With DFT (PBEsol), we obtain for rhombohedral ordered AlAs₀.₅P₀.₅ in R3m, No. 160 an E_form of -0.50 eV atom⁻¹.